Simulation summary

| formula | case | theory | remark | Si 2p3/2 BE (vs. E_vac of the adsorbate-free surface, one-point calibration to experiment) [eV] |
|---|---|---|---|---|
| AlN(0001) with 3/4 ML of F (1 ML = one per top-layer Al atom) | Si atom (bonded to 3 C and N) of intact adsorbed SiMe3(NMe2), coverage 1.00 per nm² | r2SCAN ΔSCF on r2SCAN+rVV10 geometries | its lab check passed, but had no case like this; the slab has an unscreened polarization field; the slab's own field lowers the top's lines by roughly 0.55 eV against the substrate's; a bond of the surface opens | 106.84 |